Relaxed structures from a DFT study of interstitial H near the interface of Al2O3 on In-terminated InAs(001)

They can include metastable forms and reference structures, such as a clean host or a free molecule. Learned potentials proposed many of the starting structures, and made any amorphous part.

A periodic cell (Al62As40H3In48O104, net moment 1 μB), relaxed in HSE06:
257
Lattice="12.2171 0 0 0 12.2171 0 -0.1269 -0.2775 28.9809" pbc="T T T"
In 2.733 0.251 0.334
In 6.245 8.732 0.534
In 12.009 8.998 0.628
In 9.013 6.241 0.683
In 6.162 3.229 0.778
In 9.339 11.701 0.763
As 1.614 3.748 1.343
As 4.377 7.259 1.613
As 1.527 10.63 1.816
As 10.711 1.357 1.903
As 4.545 1.472 1.891
H 0.796 5.042 1.905
As 7.382 10.603 2.016
As 7.631 4.696 2.267
As 10.592 7.567 2.265
In 3.162 8.995 3.203
In 3.046 2.927 3.48
In 9.187 2.951 3.473
In 5.876 6.224 3.511
In 0.042 12.092 3.464
In 5.986 12.167 3.54
In -0.016 6.067 3.596
In 8.983 9.149 3.564
As 1.594 7.632 4.939
As 4.473 10.551 4.941
As 1.483 1.446 4.992
As 7.588 1.465 4.971
As 10.687 4.447 5.021
As 4.459 4.546 4.992
As 10.637 10.641 4.986
As 7.513 7.583 5.063
In 6.021 2.99 6.475
In 9.077 5.992 6.47
In 12.171 9.061 6.46
In 2.988 12.089 6.483
In 9.099 12.144 6.52
In 12.17 2.932 6.556
In 2.961 6.057 6.555
In 6.015 9.117 6.554
As 4.522 1.41 7.982
As 1.448 4.486 8.048
As 7.553 4.488 8.005
As 10.625 7.51 7.969
As 1.451 10.593 8.001
As 10.605 1.441 8.052
As 4.542 7.541 8.061
As 7.561 10.631 8.053
In 2.982 2.918 9.513
In 9.056 2.971 9.55
In 9.087 9.023 9.502
In 3.018 9.106 9.518
In 12.131 12.095 9.521
In 6.03 -0.065 9.586
In 6.045 5.978 9.579
In 12.072 5.96 9.557
As 1.489 7.5 10.915
As 1.425 1.412 11.038
As 4.522 4.386 11.047
As 10.617 10.554 11.003
As 7.539 1.487 11.103
As 10.566 4.427 11.137
As 7.597 7.494 11.066
As 4.48 10.642 11.094
In 2.941 5.943 12.446
In 0.026 9.036 12.421
In 9.094 -0.114 12.497
In 6.025 9.028 12.527
In 2.936 -0.033 12.631
In 12.095 2.839 12.622
In 5.98 2.924 12.713
In 9.089 6.003 12.687
As 4.381 7.514 13.916
As 10.84 7.51 13.944
As 1.464 4.403 14.026
As 1.38 10.602 14.046
As 7.496 10.663 13.957
As 10.629 1.24 14.186
As 7.422 4.554 14.24
As 4.432 1.394 14.284
In 9.203 9.154 15.178
In 8.726 2.579 15.352
In 0.02 5.929 15.542
In 2.94 9.132 15.529
H 8.198 7.723 15.629
In 3.147 3.247 15.657
In 5.649 6.006 15.678
In 5.87 11.85 15.727
In 11.96 11.747 15.798
O 7.184 1.294 16.005
O 4.753 10.056 16.135
O 10.966 9.947 16.281
O 3.977 4.987 16.566
O 10.856 5.098 16.699
O 1.376 6.664 17.017
O 6.389 7.504 16.969
O 3.791 7.656 17.081
O 1.219 0.043 17.228
Al 5.163 8.728 17.227
O 8.278 9.782 17.29
O 8.945 2.645 17.383
O 2.343 2.562 17.455
O 1.764 9.571 17.47
O 9.741 7.71 17.555
Al 7.954 8.048 17.595
O 11.445 1.628 17.697
Al 9.787 5.927 17.708
Al 3.022 6.085 17.663
Al 7.243 1.306 17.765
O 8.153 5.305 17.843
Al 10.73 9.18 17.845
O 6.036 -0.002 17.956
Al 0.9 1.608 18.032
Al 1.332 8.031 18.14
O 8.66 0.431 18.42
Al 1.885 11.093 18.356
Al 8.199 3.729 18.543
Al 8.645 10.929 18.544
Al 9.981 1.709 18.634
O 5.683 9.558 18.648
O 6.691 2.76 18.662
O 10.4 10.624 18.82
O 12 8.449 18.902
O 3.449 11.437 18.884
O 2.587 4.815 19.023
Al 5.112 11.183 19.025
Al 2.831 3.074 19.095
O 2.51 7.289 19.236
O 7.614 7.669 19.345
O 5.507 5.115 19.387
O 10.052 5.939 19.442
O 1.482 2.091 19.722
O 9.184 2.962 19.808
O 0.793 11.499 19.817
Al 6.405 6.449 19.897
Al 5.768 3.519 19.976
O 7.984 10.243 19.98
O 4.207 2.626 20.133
Al 11.213 11.483 20.128
O 10.671 0.923 20.236
Al 6.561 9.117 20.23
O 11.541 3.473 20.285
O 0.291 6.229 20.312
O 5.303 7.753 20.393
Al 11.173 5.109 20.478
Al 1.941 5.622 20.484
Al 11.605 7.816 20.549
Al 3.586 7.856 20.51
Al 9.046 6.706 20.737
O 5.543 10.701 20.823
O 9.875 8.247 20.88
O 2.972 9.368 21.115
Al 10.128 2.357 21.242
Al 0.625 2.791 21.242
O 7.517 6.028 21.221
Al 1.596 -0.078 21.331
O 6.79 3.554 21.413
Al 8.903 9.758 21.428
O 3.347 0.055 21.51
O 6.019 1.034 21.512
O 3.084 6.496 21.515
O 10.549 10.592 21.524
Al 4.303 1.574 21.641
O 1.65 4.224 21.676
O 10.284 5.792 21.826
O 7.373 8.768 21.944
Al 4.053 10.615 21.924
O 0.217 8.334 21.959
O 1.016 1.317 22.181
O 8.859 1.696 22.34
O 0.824 10.908 22.343
Al 6.532 11.705 22.261
O 8.221 11.137 22.427
Al 7.124 2.16 22.459
Al 1.705 9.327 22.462
O 11.31 2.776 22.587
Al 7.147 5.02 22.659
O 5.312 5.125 22.889
Al 4.071 6.354 22.953
Al 11.45 10.751 23.042
O 4.178 2.522 23.055
O 4.848 7.859 23.232
O 5.237 11.095 23.25
O 8.762 4.51 23.344
Al 9.006 0.211 23.41
Al 6.566 8.058 23.367
O 2.954 10.289 23.369
O 10.866 0.167 23.53
Al 1.536 4.658 23.457
O 0.135 5.69 23.52
Al -0.049 1.575 23.618
Al 10.443 5.271 23.564
O 7.121 0.69 23.705
Al -0.021 7.549 23.701
O 1.73 8.145 23.756
O 6.763 3.22 23.932
O 7.261 6.529 23.939
Al 5.003 3.725 23.952
O 2.987 5.532 24.12
O 11.5 9.423 24.203
O 1.144 3.163 24.292
O 10.512 6.938 24.339
Al 3.939 11.173 24.442
Al 8.4 3.672 24.88
O 6.609 9.005 24.936
O 8.817 11.489 25.019
O 3.419 0.397 25.147
O 10.164 4.213 25.239
O 0.537 0.967 25.281
Al 2.18 8.75 25.34
Al 6.857 1.064 25.383
Al 7.477 10.387 25.517
O 4.724 4.358 25.613
O 8.364 2.016 25.73
Al 7.232 6.32 25.712
Al 3.785 5.923 25.811
O 4.203 10.07 25.77
Al 1.365 2.459 25.858
O 3.454 7.716 25.909
O 0.672 7.81 25.878
Al 5.097 8.456 26.047
Al 11.85 9.372 25.958
O 1.331 10.223 26.009
O 5.566 1.989 26.132
O 7.394 4.578 26.094
Al 10.313 6.868 26.06
O 6.385 11.672 26.123
O 5.606 6.754 26.244
Al 0.649 11.824 26.407
Al 4.005 1.25 26.48
O 8.621 7.083 26.496
O 11.27 11.04 26.504
Al 9.579 11.342 26.634
Al 11.036 4.071 26.749
Al 5.992 3.646 26.816
O 2.818 2.456 26.852
O 2.372 5.574 26.948
O 11.502 5.773 26.9
O 10.662 8.403 26.879
O 8.43 9.996 26.935
O 0.329 3.218 27.048
Al 5.062 10.902 27.075
Al 0.878 6.613 27.191
Al 8.723 2.033 27.5
O 5.556 9.328 27.664
O 4.146 -0.018 27.789
O 9.118 0.325 27.83
O 10.189 2.917 27.826
Al 9.079 8.594 27.774
O 0.99 0.394 27.969
O 7.206 2.664 28.066
O 4.987 4.003 28.271
In 2.921 4.076 28.264
H 9.481 5.177 28.273
O 0.894 7.443 28.675
In 11.967 2.016 28.795
O 10.088 9.721 28.95
O 8.005 7.769 28.954

A periodic cell (Al62As40H3In48O104, charge +1), relaxed in HSE06:
257
Lattice="12.2171 0 0 0 12.2171 0 -0.1269 -0.2775 28.9809" pbc="T T T"
In 2.75 0.159 0.307
In 6.273 8.734 0.526
In 12.009 8.951 0.633
In 8.985 6.205 0.664
In 9.364 11.68 0.734
In 6.156 3.206 0.778
As 1.597 3.861 1.296
H 0.865 5.19 1.316
As 4.391 7.261 1.594
As 1.503 10.606 1.812
As 10.727 1.355 1.874
As 4.459 1.514 1.891
As 7.38 10.629 2.002
As 7.611 4.689 2.268
As 10.545 7.559 2.273
In 3.171 8.998 3.164
In 9.167 2.925 3.424
In 5.934 -0.033 3.514
In 3.003 3.016 3.494
In 5.873 6.244 3.511
In 0.032 12.105 3.46
In 8.957 9.179 3.58
In 11.929 6.283 3.973
As 7.563 1.466 4.946
As 4.448 10.552 4.93
As 1.471 1.472 4.976
As 4.459 4.58 5.004
As 1.627 7.662 4.976
As 10.633 10.655 4.987
As 10.615 4.376 5.086
As 7.497 7.601 5.07
In 6.011 2.991 6.469
In 9.022 6.007 6.516
In 12.163 9.104 6.5
In 2.981 12.113 6.47
In 9.074 12.152 6.513
In 12.183 2.91 6.602
In 2.963 6.051 6.601
In 5.997 9.135 6.561
As 4.511 1.423 7.979
As 7.52 4.485 8.023
As 10.614 7.522 7.972
As 1.454 10.626 8.01
As 10.578 1.438 8.058
As 1.433 4.495 8.073
As 4.533 7.561 8.076
As 7.546 10.644 8.054
In 2.977 2.923 9.53
In 9.072 9.039 9.511
In 3.006 9.122 9.535
In 12.11 12.105 9.538
In 6.016 -0.051 9.591
In 9.047 2.981 9.563
In 6.027 5.992 9.603
In 12.055 5.978 9.578
As 1.472 7.519 10.926
As 1.412 1.421 11.042
As 10.603 10.561 11.014
As 7.524 1.501 11.103
As 4.508 4.396 11.061
As 10.553 4.439 11.145
As 7.589 7.508 11.074
As 4.467 10.661 11.097
In 0.017 9.055 12.445
In 9.082 -0.093 12.501
In 2.922 5.955 12.457
In 6.015 9.048 12.53
In 2.922 -0.023 12.643
In 12.083 2.851 12.631
In 5.973 2.933 12.727
In 9.078 6.015 12.701
As 4.364 7.538 13.912
As 1.456 4.406 14.033
As 10.831 7.517 13.953
As 7.482 10.686 13.954
As 1.36 10.633 14.064
As 10.612 1.26 14.191
As 7.413 4.566 14.249
As 4.433 1.393 14.287
In 9.195 9.178 15.164
In 8.715 2.595 15.375
In 2.933 9.158 15.529
In 0.004 5.922 15.55
H 8.158 7.761 15.612
In 3.147 3.243 15.656
In 5.63 6.024 15.662
In 5.868 11.853 15.749
In 11.941 11.791 15.83
O 7.173 1.31 16.031
O 4.752 10.054 16.139
O 10.965 9.969 16.262
O 3.978 4.986 16.552
O 10.802 5.097 16.668
O 1.374 6.645 17.017
O 6.375 7.49 16.994
O 3.778 7.652 17.085
O 1.236 0.035 17.242
Al 5.15 8.725 17.238
O 8.274 9.809 17.264
O 8.961 2.67 17.401
O 2.356 2.552 17.454
O 9.732 7.722 17.517
O 1.781 9.571 17.473
Al 7.95 8.079 17.567
O 11.452 1.598 17.682
Al 9.774 5.939 17.709
Al 3.021 6.068 17.658
Al 7.232 1.297 17.791
Al 10.739 9.182 17.816
O 8.143 5.315 17.932
O 6.025 -0.001 17.977
Al 0.911 1.602 18.033
Al 1.356 8.023 18.127
O 8.668 0.436 18.416
Al 1.894 11.085 18.374
Al 8.654 10.932 18.535
Al 9.991 1.712 18.635
Al 8.197 3.719 18.576
O 5.702 9.568 18.639
O 6.703 2.738 18.71
O 10.41 10.617 18.807
O 12.006 8.432 18.856
O 3.451 11.426 18.926
O 2.598 4.798 19.012
Al 2.848 3.057 19.099
Al 5.116 11.176 19.054
O 2.506 7.274 19.247
O 7.647 7.677 19.321
O 5.501 5.071 19.401
O 10.117 5.995 19.428
O 1.492 2.077 19.717
O 9.192 2.962 19.83
Al 6.428 6.428 19.797
O 0.798 11.478 19.836
Al 5.767 3.489 20.022
O 7.995 10.237 19.965
Al 11.217 11.476 20.12
O 10.678 0.918 20.228
O 4.206 2.593 20.16
Al 6.577 9.098 20.215
O 11.553 3.458 20.276
O 0.3 6.207 20.328
O 5.32 7.725 20.315
Al 11.174 5.092 20.481
Al 1.954 5.607 20.472
Al 3.611 7.825 20.513
Al 11.603 7.792 20.485
Al 9.042 6.716 20.697
O 5.545 10.663 20.847
O 9.89 8.238 20.874
Al 0.64 2.78 21.229
O 7.516 6.012 21.153
O 2.981 9.324 21.151
Al 10.133 2.339 21.251
Al 1.598 -0.107 21.351
Al 8.923 9.746 21.408
O 6.013 1.005 21.534
O 6.775 3.535 21.481
O 3.125 6.448 21.501
O 10.572 10.587 21.518
O 3.344 0.002 21.577
Al 4.295 1.536 21.673
O 1.666 4.208 21.662
O 10.226 5.731 21.812
O 0.202 8.332 21.901
O 7.394 8.745 21.912
Al 4.06 10.551 21.97
O 1.006 1.304 22.174
O 8.868 1.666 22.347
Al 6.535 11.664 22.275
O 0.864 10.878 22.384
O 8.235 11.099 22.409
Al 7.134 2.112 22.479
Al 1.699 9.275 22.473
O 11.303 2.786 22.595
Al 7.16 5.075 22.611
Al 4.113 6.318 22.937
O 5.366 5.089 22.965
Al 11.467 10.735 23.043
O 4.158 2.507 23.073
O 4.884 7.841 23.129
Al 6.586 8.081 23.348
O 5.219 11.083 23.27
Al 9.025 0.166 23.402
O 8.684 4.462 23.356
Al 1.539 4.668 23.434
O 10.892 0.156 23.517
Al 10.418 5.217 23.545
O 0.108 5.668 23.462
O 2.97 10.153 23.468
Al -0.054 1.575 23.614
Al -0.097 7.526 23.577
O 7.157 0.593 23.699
O 1.63 8.08 23.763
O 7.294 6.558 23.911
Al 5.009 3.676 23.99
O 6.717 2.99 24.064
O 3 5.532 24.1
O 11.493 9.394 24.195
O 1.158 3.18 24.282
O 10.495 6.914 24.296
Al 3.927 11.168 24.476
Al 8.39 3.636 24.899
O 6.623 9.035 24.915
O 8.895 11.431 24.991
O 3.407 0.409 25.157
O 10.159 4.193 25.206
O 0.521 1.004 25.293
Al 6.811 1.188 25.302
Al 2.199 8.786 25.274
Al 7.496 10.428 25.499
O 4.718 4.368 25.633
O 8.382 1.995 25.744
Al 7.243 6.325 25.685
Al 1.374 2.485 25.848
Al 3.8 5.957 25.78
O 3.509 7.756 25.797
O 4.265 10.114 25.816
O 1.366 10.296 25.923
Al 10.322 6.886 26.021
Al 5.133 8.491 26.048
Al 11.892 9.386 25.95
O 7.386 4.579 26.078
O 0.777 7.917 26.053
O 6.432 11.737 26.111
O 5.54 2.002 26.21
O 5.631 6.777 26.237
Al 0.668 11.851 26.398
Al 3.991 1.245 26.506
O 8.633 7.075 26.483
O 11.306 11.038 26.535
Al 9.607 11.333 26.618
Al 11.042 4.083 26.715
Al 5.988 3.667 26.836
O 11.519 5.787 26.829
O 10.664 8.415 26.842
O 2.81 2.461 26.875
O 2.408 5.63 26.947
O 8.43 10.008 26.943
O 0.343 3.254 27.039
Al 5.15 10.941 27.088
Al 0.886 6.618 27.231
Al 8.731 2.013 27.502
Al 9.081 8.582 27.743
O 5.614 9.349 27.675
O 4.172 -0.022 27.811
O 9.16 0.312 27.832
O 10.198 2.921 27.796
O 1.017 0.414 27.981
O 7.234 2.683 28.088
In 2.946 4.112 28.23
O 5.001 4.03 28.298
H 9.592 5.194 28.296
In 11.971 2.05 28.767
O 0.816 7.239 28.82
O 8.024 7.747 28.946
O 10.096 9.668 28.966

A periodic cell (Al62As40H2In48O104), relaxed in r2SCAN:
256
Lattice="12.2171 0 0 0 12.2171 0 -0.1269 -0.2775 28.9809" pbc="T T T"
In 2.685 0.118 0.383
In 8.906 6.138 0.542
In 6.206 8.716 0.534
In 11.936 9.037 0.469
In 9.24 11.758 0.691
In 6.16 3.07 0.752
As 1.355 4.086 1.462
As 4.334 7.204 1.541
As 1.448 10.539 1.825
As 10.707 1.29 1.929
As 4.417 1.469 1.892
As 10.621 7.419 2.038
As 7.367 10.568 1.992
As 7.565 4.648 2.213
In 3.112 8.911 3.154
In 0.072 5.857 3.254
In 9.163 2.924 3.387
In 2.884 2.982 3.367
In 9.034 9.025 3.416
In 5.833 6.16 3.454
In 0.022 12.04 3.479
In 5.913 12.14 3.473
As 1.539 7.463 4.788
As 7.568 1.413 4.892
As 10.735 4.417 4.88
As 4.425 4.472 4.928
As 4.441 10.486 4.882
As 10.614 10.53 4.922
As 1.482 1.412 4.963
As 7.514 7.538 4.964
In 9.112 5.957 6.348
In 6.017 2.942 6.4
In 12.168 8.939 6.354
In 2.993 12.051 6.43
In 9.079 12.076 6.428
In 12.153 2.897 6.482
In 2.954 5.999 6.476
In 6.032 9.079 6.471
As 4.53 1.372 7.941
As 7.576 4.457 7.908
As 10.621 7.454 7.923
As 1.438 10.517 7.904
As 10.589 1.389 7.969
As 1.442 4.441 7.996
As 4.542 7.502 7.978
As 7.557 10.59 8.003
In 3.03 9.079 9.441
In 12.132 12.045 9.433
In 6.048 -0.09 9.541
In 2.992 2.893 9.464
In 9.063 2.938 9.473
In 6.065 5.95 9.495
In 12.081 5.914 9.508
In 9.095 8.994 9.451
As 1.503 7.475 10.853
As 1.426 1.371 10.977
As 4.546 4.367 11.001
As 7.597 7.471 11.023
As 10.622 10.536 10.965
As 4.491 10.612 11.04
As 7.565 1.466 11.062
As 10.57 4.384 11.093
In 2.966 5.942 12.396
In 0.039 9.006 12.362
In 9.12 -0.117 12.483
In 6.037 9.019 12.498
In 2.978 -0.035 12.571
In 12.111 2.807 12.58
In 9.109 5.986 12.633
In 6.025 2.919 12.674
As 4.392 7.509 13.901
As 10.845 7.505 13.91
As 7.502 10.666 13.942
As 1.454 4.423 13.981
As 1.424 10.575 13.979
As 10.662 1.229 14.202
As 4.473 1.389 14.243
As 7.471 4.543 14.226
In 9.224 9.165 15.158
In 8.791 2.602 15.396
In 3.195 3.289 15.548
In 0.017 5.941 15.532
In 2.951 9.14 15.518
In 5.713 6.02 15.641
H 8.244 7.73 15.653
In 12.026 11.681 15.729
In 5.912 11.878 15.742
O 7.223 1.328 16.035
O 4.752 10.094 16.129
O 11.012 9.911 16.264
O 4.015 5.013 16.533
O 10.878 5.127 16.748
O 6.393 7.551 16.933
O 1.398 6.701 16.994
O 3.787 7.702 17.121
O 1.195 0.071 17.235
Al 5.17 8.77 17.226
O 8.294 9.833 17.267
O 2.41 2.599 17.363
O 8.963 2.677 17.443
O 1.768 9.628 17.49
Al 3.042 6.105 17.611
O 9.75 7.743 17.595
Al 7.962 8.09 17.577
Al 7.287 1.354 17.802
O 11.491 1.808 17.815
Al 9.809 5.968 17.758
Al 10.759 9.198 17.85
O 8.167 5.349 17.882
O 6.05 0.064 17.98
Al 0.954 1.675 17.962
Al 1.35 8.069 18.126
Al 1.876 11.146 18.393
O 8.695 0.471 18.469
Al 8.676 10.961 18.542
Al 8.243 3.78 18.6
O 5.688 9.623 18.634
Al 10.015 1.765 18.728
O 6.758 2.786 18.759
O 10.44 10.66 18.806
O 12.013 8.445 18.901
O 3.443 11.507 18.922
Al 2.966 3.122 18.976
O 2.629 4.855 18.975
Al 5.113 11.241 19.03
O 2.466 7.334 19.282
O 7.574 7.734 19.303
O 5.53 5.124 19.444
O 10.089 5.93 19.495
O 1.629 2.122 19.635
O 9.261 3.069 19.884
Al 6.418 6.5 19.874
O 0.794 11.54 19.875
O 8.036 10.243 19.972
O 4.267 2.623 20.084
Al 5.819 3.541 20.06
Al 6.582 9.152 20.203
Al 11.203 11.517 20.152
O 10.648 0.949 20.32
O 0.277 6.172 20.346
Al 1.979 5.682 20.446
O 5.298 7.802 20.366
O 11.602 3.389 20.534
Al 11.175 5.033 20.534
Al 11.64 7.803 20.543
Al 3.587 7.91 20.522
O 5.551 10.761 20.818
Al 9.113 6.61 20.863
O 9.902 8.172 20.963
Al 0.898 2.811 21.092
O 7.507 6.062 21.223
O 2.984 9.414 21.196
Al 1.543 -0.042 21.414
Al 10.148 2.402 21.389
Al 8.934 9.739 21.439
O 3.131 6.519 21.495
O 10.593 10.566 21.523
O 3.3 0.077 21.61
O 5.974 1.076 21.631
Al 4.265 1.612 21.623
O 6.749 3.581 21.572
O 1.771 4.245 21.63
O 10.166 5.519 21.879
O 0.28 8.302 21.933
O 7.365 8.802 21.934
Al 4.074 10.638 21.955
O 0.861 1.413 22.154
Al 6.584 11.724 22.269
O 8.817 1.671 22.354
O 0.847 10.939 22.441
O 8.265 11.141 22.397
Al 1.658 9.325 22.472
Al 7.116 2.164 22.587
Al 7.133 5.13 22.696
O 3.899 2.672 22.913
Al 4.085 6.404 22.946
O 11.022 2.994 22.986
O 5.329 5.155 22.993
Al 11.432 10.778 23.083
O 4.845 7.928 23.184
O 5.285 11.071 23.236
Al 1.578 4.632 23.422
Al 6.56 8.147 23.375
Al 9.012 0.192 23.453
O 10.879 0.222 23.529
O 8.521 4.351 23.525
O 0.168 5.624 23.451
O 2.984 10.323 23.549
Al 10.5 4.961 23.595
Al 12.105 1.718 23.7
O 7.187 0.597 23.786
Al 0.01 7.449 23.8
O 1.754 8.208 23.8
Al 4.835 3.708 23.902
O 7.265 6.61 23.929
O 2.946 5.613 24.068
O 6.407 2.846 24.17
O 11.455 9.401 24.161
O 1.177 3.177 24.337
O 10.464 6.731 24.282
Al 4.085 11.351 24.463
O 6.57 9.072 24.953
O 8.916 11.38 24.997
O 3.754 0.644 25.133
Al 8.414 3.66 25.131
Al 2.582 9.162 25.051
O 0.599 0.981 25.317
Al 6.683 1.309 25.35
O 10.128 4.167 25.376
Al 7.451 10.489 25.51
O 4.503 4.391 25.55
Al 7.24 6.366 25.705
O 0.349 7.585 25.664
Al 3.637 6.015 25.755
O 3.454 7.816 25.821
O 4.175 10.154 25.761
O 8.267 2.041 25.92
Al 1.365 2.504 25.945
Al 11.927 9.302 25.89
Al 10.387 6.9 26.011
O 1.388 10.193 25.955
Al 5.12 8.473 26.088
O 6.33 11.767 26.095
O 7.253 4.6 26.15
O 5.594 6.758 26.243
Al 0.668 11.801 26.426
O 8.649 7.081 26.466
O 11.358 10.952 26.466
O 5.603 2.107 26.556
Al 9.666 11.173 26.608
Al 4.022 1.341 26.675
Al 5.705 3.884 26.72
O 10.613 8.47 26.846
Al 10.97 4.078 26.91
O 2.314 5.619 26.931
O 8.336 9.998 26.949
O 2.789 2.517 27.008
O 0.285 3.228 27.11
O 11.421 5.776 27.064
Al 0.815 6.649 27.097
Al 5.075 10.952 27.097
Al 8.77 1.834 27.656
Al 9.014 8.568 27.731
O 5.521 9.355 27.663
O 4.072 -0.051 27.824
O 9.428 0.209 27.772
O 10.151 2.888 27.947
O 1.002 0.378 28.001
H 9.137 5.027 28.075
O 5.004 4.097 28.325
In 2.88 4.243 28.431
O 0.96 7.727 28.407
O 7.485 1.801 28.768
In 11.962 2.024 28.876
O 7.933 7.719 28.901
O 9.983 9.713 28.935
